Relaxed structures from a DFT study of the aqueous cleavage of the Al-N bond of Al(OH)2(H2O)-NHAl(OH)2(H2O) (a cluster model of AlN) by H2SO4; 3 further explicit waters, its parts already together

They can include metastable forms and fragments. Learned potentials proposed many of the starting structures.

The products' complex (2 Al, 17 H, 1 N, 13 O and 1 S atoms, singlet), relaxed in B3LYP-D4 in a continuum of water:
34
pbc="F F F"
O 0.131 0.052 -2.273
Al 1.495 -0.561 -1.362
O 0.99 -1.974 -0.339
O 2.437 0.587 -0.514
N 2.711 -1.399 -2.617
Al -2.132 0.453 0.549
O -2.827 -1.05 -0.002
O -3.122 1.559 1.439
O -1.535 1.414 -0.877
O 0.84 -1.65 2.245
S -0.087 -0.569 2.649
O -1.232 -1.072 3.399
O 0.627 0.507 3.351
O -0.589 0.04 1.328
O -1.271 -2.987 -0.919
O -0.224 3.519 -0.138
O 1.571 2.329 1.519
H -0.343 -0.549 -2.866
H 0.097 -2.433 -0.575
H 2.1 1.179 0.189
H -1.055 2.277 -0.626
H 2.265 -2.15 -3.158
H -3.721 -1.046 -0.37
H 3.522 -1.82 -2.15
H 3.084 -0.731 -3.302
H 0.991 -1.86 0.663
H -0.895 0.892 -1.486
H 2.278 2.862 1.911
H -1.908 -2.295 -0.571
H -1.47 -3.799 -0.429
H 0.412 3.154 0.529
H -0.782 4.143 0.35
H -3.605 1.242 2.213
H 1.247 1.736 2.239

The products' complex (2 Al, 17 H, 1 N, 13 O and 1 S atoms, singlet), relaxed in B3LYP-D4 in a continuum of water:
34
pbc="F F F"
O 0.658 -0.187 -2.808
Al 0.044 -0.589 -1.156
O -1.341 -1.682 -2.02
O -1.162 0.97 -1.141
N 1.193 -2.23 -0.943
Al -0.35 1.967 2.359
O 0.704 2.586 1.087
O -0.825 3.068 3.62
O -1.691 1.277 1.417
O 2.381 -0.322 2.127
S 1.35 -0.595 3.148
O 0.461 -1.69 2.704
O 1.924 -0.851 4.461
O 0.478 0.666 3.279
O -0.869 -1.063 0.502
O 1.385 0.438 -0.227
O -1.299 -0.689 -4.478
H 1.34 0.495 -2.859
H -2.191 -1.787 -1.564
H -1.443 1.299 -0.238
H -0.863 1.733 -1.659
H 2.191 -2 -0.981
H 1.512 3.044 1.356
H 1.025 -2.889 -1.708
H 1.055 -2.758 -0.076
H -1.527 -1.437 -2.972
H -1.036 -1.306 -5.177
H -0.448 -0.395 -4.039
H -0.334 -1.416 1.268
H -1.354 -0.291 0.91
H 1.828 0.032 0.567
H 1.114 1.343 0.134
H -1.312 3.865 3.371
H -2.597 1.393 1.736

The reactants' complex (2 Al, 17 H, 1 N, 13 O and 1 S atoms, singlet), relaxed in B3LYP-D4 in a continuum of water:
34
pbc="F F F"
O -0.012 2.245 2.358
Al -1.668 1.906 1.843
O -2.089 2.981 0.489
O -1.384 -1.069 -1.567
N -1.42 0.209 1.004
Al -0.163 0.041 -0.506
O 0.591 -1.58 0.21
O 1.015 -0.03 -2.044
O 1.165 1.089 0.353
O 3.55 -0.385 -1.749
S 3.966 -0.823 -0.375
O 3.15 -2.021 -0.001
O 3.646 0.282 0.581
O 5.397 -1.14 -0.349
O -1 1.566 -1.345
O -2.782 1.915 3.182
O -1.123 -3.547 -0.608
H 0.235 3.141 2.622
H -3.014 3.23 0.36
H -2.268 -0.721 -1.765
H -1.477 -2.026 -1.317
H -2.338 -0.135 0.701
H 0.106 -2.419 0.033
H 0.722 -0.626 -2.751
H 0.864 1.592 1.175
H 2.121 0.794 0.474
H 2.022 -0.163 -1.944
H -1.123 -0.468 1.715
H -1.471 2.229 -0.725
H -0.47 2.067 -1.984
H -3.729 1.846 3
H 1.581 -1.772 0.126
H -1.77 -3.946 -0.003
H -0.83 -4.266 -1.191

An intermediate (2 Al, 17 H, 1 N, 13 O and 1 S atoms, singlet), relaxed in B3LYP-D4 in a continuum of water:
34
pbc="F F F"
O 2.636 -0.714 -2.528
Al 0.964 -0.24 -2.253
O -0.107 -1.661 -2.319
O 0.287 1.062 -3.219
N 0.953 0.464 -0.48
Al -0.242 -0.225 0.892
O -1.543 1.125 0.553
O -1.33 -1.434 -0.12
O 0.981 -1.709 1.156
O 0.598 -0.665 4.356
S -0.213 0.15 3.471
O -1.004 1.147 4.192
O -1.109 -0.709 2.572
O 0.613 0.798 2.365
O -1.656 2.279 -1.806
O 3.064 -2.224 -0.324
O -2.58 2.615 2.481
H 2.867 -1.147 -3.361
H 0.321 -2.524 -2.415
H -1.963 1.71 1.247
H 0.03 0.882 -4.134
H 0.8 1.476 -0.545
H -1.586 1.593 -0.337
H -2.237 -1.127 -0.282
H 1.772 -1.926 0.56
H 0.62 -2.546 1.485
H -0.914 -1.64 -1.043
H 1.908 0.382 -0.115
H -1.445 3.225 -1.765
H -0.947 1.875 -2.38
H 2.994 -1.727 -1.185
H 3.1 -3.161 -0.567
H -3.52 2.428 2.626
H -2.11 2.169 3.223

A reactant or product on its own (8 H, 7 O and 1 S atoms, singlet), relaxed in B3LYP-D4 in a continuum of water:
16
pbc="F F F"
O 0.533 1.223 -1.754
O 1.916 0.817 0.549
O -1.914 0.692 -0.696
O -0.688 -2.663 2.37
S -0.412 -1.628 1.412
O 0.02 -2.019 0.09
O -1.689 -0.765 1.298
O 0.65 -0.701 2.045
H 0.783 0.608 -2.464
H 0.63 2.109 -2.14
H 2.776 0.424 0.328
H 1.461 0.976 -0.319
H -2.449 0.245 -1.372
H -1.045 0.895 -1.131
H -1.748 -0.15 0.422
H 1.176 -0.062 1.361

A reactant or product on its own (1 Al, 5 H, 7 O and 1 S atoms, singlet), relaxed in B3LYP-D4 in a continuum of water:
14
pbc="F F F"
O 3.216 0.154 0.963
S 1.951 0.613 0.463
O 1.982 1.543 -0.639
O 1.199 1.273 1.673
O 1.073 -0.584 0.098
Al -0.721 -0.667 -0.099
O -1.153 0.652 0.947
O -1.341 -2.259 -0.031
O -1.14 -0.168 -1.826
H 0.183 1.218 1.509
H -2 1.116 0.944
H -1.174 -2.816 0.742
H -1.122 -0.798 -2.569
H -0.954 0.723 -2.174
